{"formula": "polar Pca2₁ Hf0.25Zr0.75O2 containing Y on 12.5% of cation sites together with compensating O-site vacancies on 3.12% of O sites", "case": "stress-free, one quasi-random Zr21Hf7Y4O62 cell", "xc": "HSE06", "remark": "not checked against measurements; a more distorted form of the stress-free polar phase is lower", "mean optical permittivity": 4.46}
{"formula": "Al-doped m-HfO2 (P21/c), 6.25 cat% Al, with 1.56% compensating O vacancies", "case": "stress-free, one quasi-random Hf30Al2O63 cell", "xc": "LDA", "remark": "not checked against measurements", "mean optical permittivity": 4.87}
{"formula": "tetragonal (P42/nmc) Hf0.5Zr0.5O2 with Sc on 6.25% of the cation sites and Ta on 6.25% of the cation sites", "case": "stress-free, one quasi-random Hf14Zr14Sc2Ta2O64 cell", "xc": "HSE06", "remark": "not checked against measurements", "mean optical permittivity": 4.61}
{"formula": "tetragonal (P42/nmc) Hf0.5Zr0.5O2 with Al on 6.25% of the cation sites, Ce on 3.12% of the cation sites and compensating vacancies on 1.56% of the O sites", "case": "stress-free, one quasi-random Zr15Hf14Al2CeO63 cell", "xc": "HSE06", "remark": "not checked against measurements; the tetragonal cell is distorted, and is tetragonal only on average; the cell is held, and may deform if free", "mean optical permittivity": 4.49}
{"formula": "polar orthorhombic (Pca2_1) ZrO2, Y on 12.5% of cation sites, Ge on 6.25% of cation sites, compensating O vacancies on 3.12% of O sites", "case": "stress-free, one quasi-random Zr26Y4Ge2O62 cell", "xc": "r2SCAN", "remark": "not checked against measurements; the polar phase is strongly distorted", "mean optical permittivity": 4.78}
{"formula": "Zn-doped m-ZrO2 (P21/c), 6.25 cat% Zn, with 3.12% compensating O vacancies", "case": "stress-free, one quasi-random Zr30Zn2O62 cell", "xc": "r²SCAN+rVV10", "remark": "not checked against measurements", "mean optical permittivity": 4.79}
{"formula": "Pca2₁ Hf0.5Zr0.5O2 with Sc on 12.5% and Nb on 12.5% of the cation sites", "case": "stress-free, one quasi-random Hf12Zr12Sc4Nb4O64 cell", "xc": "r²SCAN+rVV10", "remark": "not checked against measurements", "mean optical permittivity": 5.09}
{"formula": "B-doped m-Hf0.5Zr0.5O2 (P21/c), 12.5 cat% B, with 3.12% compensating O vacancies", "case": "stress-free, one quasi-random Hf14Zr14B4O62 cell", "xc": "r²SCAN+rVV10", "remark": "not checked against measurements", "mean optical permittivity": 4.41}
{"formula": "polar orthorhombic (Pca21) HfO2 with Zr on 50% of the cation sites, with the dopants filling adjacent cation planes in turn, normal to the polar phase's a axis", "case": "stress-free, Hf16Zr16O64 cell", "xc": "HSE06", "remark": "not checked against measurements", "mean optical permittivity": 4.56}
{"formula": "tetragonal (P42/nmc) ZrO2 with Ca on 3.12% of the cation sites and compensating vacancies on 1.56% of the O sites", "case": "clamped to the polar phase's (111) plane at 0% biaxial strain, in its own lowest orientation, one quasi-random Zr31CaO63 cell", "xc": "PBEsol", "remark": "not checked against measurements", "mean optical permittivity": 5.50}
{"formula": "tetragonal (P42/nmc) HfO2 with Al on 12.5% of the cation sites and compensating vacancies on 3.12% of the O sites, with the dopants clustered on neighbouring sites", "case": "stress-free, Hf28Al4O62 cell", "xc": "LDA", "remark": "not checked against measurements; the tetragonal cell is distorted, and is tetragonal only on average", "mean optical permittivity": 4.89}
{"formula": "Y-doped t-HfO2 (P42/nmc, 6.25% cation substitution, 1.56% of O sites vacant for charge compensation, dopants filling successive cation planes normal to the polar-phase c axis)", "case": "stress-free, Hf30Y2O63 cell", "xc": "PBEsol", "remark": "not checked against measurements; the cell is held, and may deform if free", "mean optical permittivity": 5.11}
{"formula": "Nd-doped m-HfO2 (P21/c), 18.8 cat% Nd, with 4.69% compensating O vacancies", "case": "stress-free, one quasi-random Hf26Nd6O61 cell", "xc": "HSE06", "remark": "not checked against measurements", "mean optical permittivity": 4.15}
{"formula": "polar orthorhombic HfO2 (space group 29) with a cation-site C fraction of 3.12%", "case": "stress-free, one quasi-random Hf31CO64 cell", "xc": "r²SCAN+rVV10", "remark": "not checked against measurements", "mean optical permittivity": 4.66}
{"formula": "monoclinic (P21/c) ZrO2 with Lu on 18.8% of the cation sites and compensating vacancies on 4.69% of the O sites", "case": "stress-free, one quasi-random Zr26Lu6O61 cell", "xc": "LDA", "remark": "not checked against measurements; the monoclinic phase is strongly distorted", "mean optical permittivity": 5.05}
{"formula": "polar orthorhombic (Pca2_1) Hf0.5Zr0.5O2, Al on 6.25% of cation sites, Si on 3.12% of cation sites, compensating O vacancies on 1.56% of O sites", "case": "stress-free, one quasi-random Zr15Hf14Al2SiO63 cell", "xc": "PBEsol", "remark": "not checked against measurements", "mean optical permittivity": 5.17}
{"formula": "La,Y-codoped m-Hf0.5Zr0.5O2 (P21/c), 3.12% La and 3.12% Y per cation site, compensating V_O on 1.56% of O sites", "case": "stress-free, one quasi-random Hf15Zr15LaYO63 cell", "xc": "r2SCAN", "remark": "not checked against measurements", "mean optical permittivity": 4.65}
{"formula": "monoclinic (P21/c) ZrO2 with Al on 12.5% of the cation sites, Si on 6.25% of the cation sites and compensating vacancies on 3.12% of the O sites", "case": "stress-free, one quasi-random Zr26Al4Si2O62 cell", "xc": "r2SCAN", "remark": "not checked against measurements; the monoclinic phase is strongly distorted", "mean optical permittivity": 4.48}
{"formula": "tetragonal (P42/nmc) Hf0.5Zr0.5O2 with Y on 6.25% of the cation sites and F on 3.12% of the anion sites", "case": "stress-free, one quasi-random Hf15Zr15Y2O62F2 cell", "xc": "r²SCAN+rVV10", "remark": "not checked against measurements", "mean optical permittivity": 4.81}
{"formula": "monoclinic (P21/c) HfO2 with Cr on 12.5% of the cation sites and compensating vacancies on 3.12% of the O sites", "case": "stress-free, one quasi-random Hf28Cr4O62 cell", "xc": "LDA", "remark": "not checked against measurements; the gap is narrow, which makes responses unsure", "mean optical permittivity": 5.41}
{"formula": "polar Pca2₁ HfO2 containing Lu on 6.25% of cation sites together with compensating O-site vacancies on 1.56% of O sites", "case": "stress-free, one quasi-random Hf30Lu2O63 cell", "xc": "LDA", "remark": "not checked against measurements", "mean optical permittivity": 5.10}
{"formula": "monoclinic (P21/c) HfO2 with Ta on 3.12% of cation sites and N on 1.56% of anion sites", "case": "stress-free, one quasi-random Hf31TaO63N cell", "xc": "r2SCAN", "remark": "not checked against measurements", "mean optical permittivity": 4.63}
{"formula": "P42/nmc tetragonal Hf0.5Zr0.5O2 containing 6.25% germanium on the metal sites", "case": "clamped to the polar phase's (001) plane at +2% biaxial strain, in its own lowest orientation, one quasi-random Hf15Zr15Ge2O64 cell", "xc": "r2SCAN", "remark": "not checked against measurements; the tetragonal cell is distorted, and is tetragonal only on average", "mean optical permittivity": 4.68}
{"formula": "t-Hf0.5Zr0.5O2 (space group P42/nmc) co-doped with 3.12% Gd and 3.12% Sc on cation sites plus 1.56% compensating V_O per O site", "case": "stress-free, one quasi-random Hf15Zr15GdScO63 cell", "xc": "r²SCAN+rVV10", "remark": "not checked against measurements", "mean optical permittivity": 4.89}
{"formula": "HfO2 (T phase, P42/nmc symmetry)", "case": "clamped to the polar phase's (101) plane at 0% biaxial strain, in its own lowest orientation", "xc": "LDA", "remark": "not checked against measurements", "mean optical permittivity": 5.22}
{"formula": "monoclinic (P21/c) HfO2 with Be on 6.25% of the cation sites and compensating vacancies on 3.12% of the O sites", "case": "stress-free, one quasi-random Hf30Be2O62 cell", "xc": "LDA", "remark": "not checked against measurements", "mean optical permittivity": 4.79}
{"formula": "Pca2₁ ZrO2 with La on 3.12% and Ta on 3.12% of the cation sites", "case": "stress-free, one quasi-random Zr30LaTaO64 cell", "xc": "PBEsol", "remark": "not checked against measurements", "mean optical permittivity": 5.53}
{"formula": "polar Pca2₁ HfO2 containing Y on 18.8% of cation sites together with compensating O-site vacancies on 4.69% of O sites", "case": "stress-free, one quasi-random Hf26Y6O61 cell", "xc": "r2SCAN", "remark": "not checked against measurements; the polar phase is strongly distorted", "mean optical permittivity": 4.51}
{"formula": "tetragonal (P42/nmc) HfO2:Gd with Gd at a cation-site fraction of 12.5% and compensating V_O at an O-site fraction of 3.12%", "case": "clamped to the polar phase's (001) plane at -2% biaxial strain, in its own lowest orientation, one quasi-random Hf28Gd4O62 cell", "xc": "r2SCAN", "remark": "not checked against measurements; the tetragonal cell is distorted, and is tetragonal only on average", "mean optical permittivity": 4.64}
{"formula": "Cd-doped m-ZrO2 (P21/c), 3.12 cat% Cd, with 1.56% compensating O vacancies", "case": "stress-free, one quasi-random Zr31CdO63 cell", "xc": "HSE06", "remark": "not checked against measurements", "mean optical permittivity": 4.48}
{"formula": "Pca2₁ HfO2 with Sc on 6.25% and Ta on 6.25% of the cation sites", "case": "stress-free, one quasi-random Hf28Sc2Ta2O64 cell", "xc": "HSE06", "remark": "not checked against measurements", "mean optical permittivity": 4.46}
{"formula": "Pca2₁ ZrO2 with Sc on 6.25% and Nb on 6.25% of the cation sites", "case": "stress-free, one quasi-random Zr28Sc2Nb2O64 cell", "xc": "r²SCAN+rVV10", "remark": "not checked against measurements", "mean optical permittivity": 5.14}